DFT results

| Crystal | Space group | System | Method | Remark | Surface energy per unit area [J/m2] |
|---|---|---|---|---|---|
| CdCu2Zr | Fm-3m, no. 225 | (110) surface | r2SCAN meta-GGA | - | 1.68 |
| CaBe2Ge2-type Pt2LaGe2 | - | (100) surface | r²SCAN+rVV10 | - | 1.34 |
| Pd2Te | Pnma, no. 62 | (210) surface | r2SCAN meta-GGA | - | 0.49 |
| chalcopyrite BeSiAs2 | - | (100) surface | r²SCAN+rVV10 | - | 1.26 |
| CrGa15Si16O48 | Cm, no. 8 | (11-1) surface | r2SCAN meta-GGA | - | 1.20 |
| Zn2MnBa2As2O2 | I4/mmm, no. 139 | (103) surface | r2SCAN meta-GGA | - | 0.69 |
| ZnCu2GeTe3S | Cm, no. 8 | (10-1) surface | r2SCAN meta-GGA | - | 0.39 |
| Sn7TiO16 | Immm, no. 71 | (010) surface | r2SCAN meta-GGA | - | 1.17 |
| orthorhombic PbSrO3 | - | (010) surface | r2SCAN meta-GGA | - | 1.05 |
| Ru2BaO6 | P-31m, no. 162 | (10-12) surface | r2SCAN meta-GGA | - | 0.77 |
| BiIn2Te | P-3m1, no. 164 | (0001) surface | r2SCAN meta-GGA | - | 0.04 |
| orthorhombic NiGe | Pnma | (101) surface, no spin | r2SCAN meta-GGA | - | 1.50 |
| Sr2CuTeO6 | I4/m | (101) surface | r²SCAN+U+rVV10 | perhaps lowered by a distortion | 1.26 |
| L12 ScPt3 | Pm-3m | (110) surface | DFT (PBEsol) | - | 2.35 |
| BaAl2O7B2 | R32, no. 155 | (0001) surface | r2SCAN meta-GGA | may be polar | 2.22 |
| AuNa3Se2 | R-3c, no. 167 | (01-12) surface | r²SCAN+rVV10 | - | 0.46 |
| MgPtIn | Pnma | (101) surface | r²SCAN+rVV10 | - | 1.21 |
| HfZr3BN3 | Pm-3m | (100) surface | r²SCAN+rVV10 | - | 1.83 |
| HfGe15Te8Se8 | P1, no. 1 | (01-1) surface | r2SCAN meta-GGA | may be polar | 0.17 |
| NiZr3Ge3 | C2/m, no. 12 | (10-1) surface, no spin | r2SCAN meta-GGA | - | 1.85 |
| CdHgMg2Se4 | P-4m2, no. 115 | (001) surface | r²SCAN+rVV10 | may be polar | 1.33 |
| GaSb | P4/nmm, no. 129 | (103) surface | r²SCAN+rVV10 | - | 0.38 |
| CoLa3Ge3 | C2/m, no. 12 | (10-1) surface, no spin | DFT (PBEsol) | - | 0.99 |
| Zr4SiC2 | Cmcm, no. 63 | (023) surface | r²SCAN+rVV10 | - | 2.25 |